otherwise hydrogen-covered silicon (110) face, cell's unreacted Si-H bonds (9, held in place) around the step Si2H6(g) → Si2H5* + H* (at two bonded surface atoms (bare Ge and bare Ge)), 1.3 nm² cell / PBEsol Born charges (remark: not checked against measurements; rough, from few k-points) / total IR int. of their str. modes (before step, out-of-plane E-field): 66 km/mol
dimerized Ge(100) slab (2×1 reconstruction, one terminal H per dimer atom), cell's unreacted Ge-H bonds (3, held in place) around the step Ge-H* + Hf(NEtMe)4 → Ge-Hf(NEtMe)3* + HNEtMe, 1.3 nm² cell / PBEsol Born charges (remark: not checked against measurements; the product may have lower forms; rough, from few k-points) / total integrated IR intensity of their stretching bands after the step (out-of-plane polarization): 51 km/mol
α-cristobalite SiO2(101) with 4.9 single silanols per nm², cell's unreacted O-H bonds (4, held in place) around the step Hf-O-H* + SiCl4 → Hf-O-SiCl3* + HCl (earlier: HfCl4 binds at O-H and loses Cl as HCl, then H2O replaces the grafted group's Cl with OH, releasing HCl (three times)), 1.6 nm² cell / PBEsol Born charges (remark: not checked against measurements; the product may have lower forms; rough, from few k-points) / total integrated IR intensity of their stretching bands after the step (out-of-plane polarization): 34 km/mol